Calculated properties

[hybrid DFT (HSE06)] ordered Mg0.5Hg0.5Se [#8], (010) slab, 8.6 Å thick: surface energy per unit area = 0.30 J m⁻²
[HISS] Si7C [#121], (100) slab, 10.3 Å thick (remark: doubtful: it includes the strain energy of another functional's geometry): surface energy per unit area = 2.09 J m⁻²